Computed values

Al2O2ScY5 (space group Amm2, no. 38) | MACE-MPA-0 (machine-learned potential) | lowest Γ-point phonon frequency excluding acoustic modes (imaginary reported as negative): 71.82 cm-1
Co3GeMn2 (space group P-3m1, no. 164), at 6 GPa | DFT-PBEsol | transverse acoustic velocity v_T in polycrystalline form: 3.569 km s⁻¹ | θ_D^el: 534.6 K
Al2O4Zn spinel (space group Fd-3m, no. 227), +0.5% uniaxial strain along [110] | LAK | electron effective mass m*: 0.38 m_e
AgHRaS (space group P4/nmm, no. 129) | DFT-r2SCAN | θ_D^el: 213.3 K
URu3B2 (space group P6/mmm) | DFT-PBEsol | DOS within ~0.2 eV of E_F: 0.643 states/eV per atom | spin polarisation near the Fermi level: 24.64 % | largest local spin magnetic moment μ_spin: 1.303 μB
CrRu2 (space group C2/m, no. 12), +1.2% biaxial strain in the (001) plane | BLYP | DOS within ~0.2 eV of E_F: 1.066 states/eV per atom
C20H14N4 (space group P-1, no. 2), at 3 GPa | rev-vdW-DF2 | calculated band-gap energy: 1.74 eV
C6H8Cl6Cu2N4 (space group P-1, no. 2), -2.4% biaxial strain in the (001) plane, other dimensions held | r2SCAN+D3(BJ) (remark: not the ground state) | average distance from each atom to its closest neighbor: 1.418 angstrom | d_min(Cl–first shell): 1.990 angstrom | distance from chlorine to the furthest atom in its first coordination sphere: 2.637 angstrom